* Al3GaPAsSb2 in Amm2, no. 38: HSE03 directionally averaged hole effective mass (harmonic mean) 0.201 m0, formation energy referenced to the Amm2 phases of Ga4PAsSb2 and Al4PAsSb2 5.958 meV per atom
* MgZrIrNi in F-43m, no. 216: rMGGAC density of states N(E) averaged over approximately EF ± 0.2 eV 0.629 states/eV per atom, mean Fermi speed 4.519 10⁵ m/s
* MnPd2In in Fm-3m, at 10 GPa: PBEsol net spin moment 1.0 μ_B/atom
* Cs3AuCl2 in I4/mmm: r2SCAN+rVV10 ΔEf -1.6 eV atom⁻¹
* LaPt2Al in R-3m: WC+SOC calculated energy band gap 0.0 eV
* Pt2Si2S3O3 in Cm, no. 8: MACE-MPA-0 (machine-learned potential) (remark: doubtful: it includes the strain energy of another functional's geometry) formation energy referenced to the C2/m phases of PtSiS3 and PtSiO3 64.66 meV per atom
* Cu2ZnI4 in I-42m, no. 121: r2SCAN+D3(BJ)-ATM directionally averaged hole effective mass (harmonic mean) 0.665 m0
* ScAuO2 in R-3m, +1% biaxial strain in the (0001) plane: rev-vdW-DF2 calculated min. direct gap 1.968 eV
* Ga4P3Bi in P-43m: GFN1-xTB (tight binding) atomic volume 26 A^3/atom
* YAuAgIn in F-43m, no. 216: optB86b-vdW density of states N(E) averaged over approximately EF ± 0.2 eV 0.378 states/eV per atom, mean Fermi speed 7.457 10⁵ m/s
* YGa3 in Pm-3m, no. 221: optB88-vdW calculated energy band gap 0.0 eV
* Sc2Ni2Sn in Cmmm, no. 65: PBEsol density of states N(E) averaged over approximately EF ± 0.2 eV 0.660 states/eV per atom